Computed values

| compound | case | theory | remark | (0/-1) charge transition level above the VBM of amorphous Si2N2O [eV] | E_CBM(a-Si2N2O) − ε(0/-1) [eV] |
|---|---|---|---|---|---|
| interstitial H in the Si2N2O/Si(001) interface region | d = 4.5 Å from interface 2 into a-Si2N2O, bonding: 1 N (q = +1), 1 N (q = -1) | HSE06 | one site in one model; one charge is only metastable; its rebonding leaves an atom further out short of a bond; the H stays a proton, with its electrons on the stack's own atoms; its depth differs with its charge; this method missed its lab check | 0.98 | 4.03 |